Calculated properties

formula; symmetry; case; method; remark; result
ordered ZnSe0.75S0.25; P-43m; -; r2SCAN; -; calculated direct gap Eg^dir 2.01 eV
CdInBr3; Pnma; -; HSE06; -; calculated energy band gap 2.86 eV
Ti4Cd2N; Fd-3m; (100) slab; r2SCAN+rVV10; -; work function 3.94 eV
Be8PbSn7As12P4; P1; (110) slab; r2SCAN; perhaps lowered by a distortion; surface energy per unit area 0.88 J/m2
LaIn7Se20; Cm; (001) slab; r2SCAN+rVV10; -; surface energy per unit area 0.24 J/m2
CuZn2GaS4; I-42m; face: (1 1 0), atoms: as cut; a search for surface states (r2SCAN); -; calculated Eg(surface) 0.64 eV
Cu2SeCl; I-42d; (112) surface; r2SCAN+rVV10; -; surface energy per unit area 0.38 J/m2
Sc4Hf3O12; P-1; Fe on Sc's site; the study of a defect (r2SCAN, against HSE06's band edges); -; ΔEf of the defect at midgap under optimal growth conditions for its formation 0.65 eV